{"formula": "tetragonal Ca2HfO4", "sg": "I4/mmm", "xc": "B3PW91", "theoretical E_gap [eV]": 5.39}
{"formula": "Nb2Sn3S10", "sg": "C2/m", "case": "+1.5% shear strain between [010] and [100]", "xc": "PBE0", "remark": "doubtful: the cells may differ in a second way, such as a distortion that only some of them made, so their differences needn't come from the stated change", "theoretical E_gap [eV]": 1.35}
{"formula": "monoclinic C9H3Cl2NO2S", "sg": "C2/c", "xc": "r2SCAN+D4", "theoretical E_gap [eV]": 2.87}
{"formula": "hexagonal LaLi3Al2", "sg": "P6/mmm", "case": "-0.5% [11-20] uniaxial strain", "xc": "sX-LDA", "theoretical E_gap [eV]": 0.00}
{"formula": "tetragonal MgIr2O6", "sg": "P4_2/mnm", "xc": "DFT-LDA", "theoretical E_gap [eV]": 0.00}
{"formula": "tetragonal SrCaNi2O4", "sg": "I4/mmm", "xc": "AM05", "theoretical E_gap [eV]": 0.00}
{"formula": "orthorhombic MnFe5PtCo", "sg": "Amm2", "xc": "TASK", "theoretical E_gap [eV]": 0.00}
{"formula": "triclinic C6H4ClAs3", "sg": "P-1", "xc": "r2SCAN+D3(BJ)", "theoretical E_gap [eV]": 1.40}